compound & symmetry & method & enthalpy of formation [eV/atom] \\
\hline
BiIrS3 & R-3 & rev-vdW-DF2 & -0.34 \\